DFT results

When atomic nitrogen bound to Mo(110) in the presence of 2.3 preadsorbed acac ligands per nm² (1.75 nm² cell, acac: acetylacetonate) is calculated with r2SCAN+rVV10//rev-vdW-DF2 (remark: the same calculation in rev-vdW-DF2 missed its lab check on clean surfaces; the layer has a lower arrangement that the search missed; the clean surface's cell may differ in width), the change in adsorption energy from the clean surface (positive if weaker) is -0.03 eV. We ran RPBE//rev-vdW-DF2 on (CH₃)₃CNH₂ adsorbed on Ir(111) precovered with hexafluoroacetylacetonate at 1.9 per nm² (1.61 nm² cell, hfac: hexafluoroacetylacetonate) (remark: the same calculation in rev-vdW-DF2 missed its lab check on clean surfaces; the clean surface's cell may differ in width) and found that its change in adsorption energy from the clean surface (positive if weaker) is 0.59 eV. When adsorbed Rh(CH₂CHCH₂)₃ on Rh(211) with preadsorbed H at 11.2 atoms/nm² (lateral cell area: 1.78 nm²) is calculated with r2SCAN+rVV10//rev-vdW-DF2 (remark: the same calculation in rev-vdW-DF2 missed its lab check on clean surfaces; an adsorbed state may be short-lived; it may split as it lands; the slab's lower magnetic state isn't used), the change in adsorption energy from the clean surface (positive if weaker) is 1.74 eV. We ran RPBE//rev-vdW-DF2 on NbI₅* on NbSi₂(101̄2) (Si-terminated) with 7.8 Cl per nm² pre-adsorbed (lateral cell area: 1.53 nm²) (remark: the same calculation in rev-vdW-DF2 missed its lab check on clean surfaces; the surface itself rearranges; the layer rearranges into a lower form than its reference; an adsorbed state may be short-lived; it may split as it lands; the layer has a lower arrangement that the search missed; it binds differently on the clean surface) and found that its change in adsorption energy from the clean surface (positive if weaker) is 1.93 eV. When SiH₃SiHSiH₃* on Mo₃Si(110) (Si-terminated) with 14.8 F per nm² pre-adsorbed (lateral cell area: 1.35 nm²) is calculated with rev-vdW-DF2 (remark: this method missed its lab check on clean surfaces; the surface itself rearranges; the layer rearranges into a lower form than its reference; an adsorbate has partly split; may include a further rebuilding of the surface), the change in adsorption energy from the clean surface (positive if weaker) is 2.21 eV. When Ni(CH2CHCH2)Cp adsorbed on Ni/Si-terminated NiSi(111) precovered with 4.3 I per nm² (lateral cell area: 1.16 nm²) is calculated with r2SCAN+rVV10//rev-vdW-DF2 (remark: the same calculation in rev-vdW-DF2 missed its lab check on clean surfaces; it binds differently on the clean surface), the change in adsorption energy from the clean surface (positive if weaker) is 1.16 eV. When HCO adsorbed on the (101̄5) face of ruthenium with an existing adlayer of 1.8 acac/nm² (1.69 nm² cell, acac: acetylacetonate) is calculated with optB88-vdW//rev-vdW-DF2 (remark: the same calculation in rev-vdW-DF2 missed its lab check on clean surfaces; the clean surface's cell may differ in width), the change in adsorption energy from the clean surface (positive if weaker) is -0.11 eV. When SiH₃SiH₂SiH₂ on Co/Si-terminated CoSi(100) with preadsorbed Cp (1.9 nm⁻²) (lateral cell area: 1.56 nm²) is calculated with r2SCAN+rVV10//rev-vdW-DF2 (remark: the same calculation in rev-vdW-DF2 missed its lab check on clean surfaces; an adsorbate has partly split; an adsorbed state may be short-lived; the clean surface was searched harder than the layer; the slab's lower magnetic state isn't used; the clean surface's cell may differ in width), the change in adsorption energy from the clean surface (positive if weaker) is 0.28 eV. When SiHCl3 adsorbed on Si-terminated C54-TiSi2(111) precovered with 4.4 CH3CH(CH3)O per nm² (1.36 nm² cell) is calculated with rev-vdW-DF2 (remark: this method missed its lab check on clean surfaces; the surface itself rearranges; the layer rearranges into a lower form than its reference; a pose with a barely broken bond is lower; an adsorbed state may be short-lived; the search may have missed a lower arrangement of the layer), the change in adsorption energy from the clean surface (positive if weaker) is 0.08 eV. When Ru(acac)3 adsorbed on Al-terminated RuAl(100) precovered with 22.3 Ru per nm² (1.61 nm² cell, acac: acetylacetonate) is calculated with rev-vdW-DF2 (remark: this method missed its lab check on clean surfaces; the search may have missed a lower arrangement of the layer; it binds differently on the clean surface), the change in adsorption energy from the clean surface (positive if weaker) is -3.81 eV. We ran optB88-vdW//rev-vdW-DF2 on SiH₃ adsorbed on the Si-terminated (011) surface of MnP-type RhSi (axes b < a < c) with 8.8 Cl per nm² adsorbed beforehand (lateral cell area: 1.58 nm²) (remark: the same calculation in rev-vdW-DF2 missed its lab check on clean surfaces; an adsorbed state may be short-lived) and found that its change in adsorption energy from the clean surface (positive if weaker) is 0.31 eV.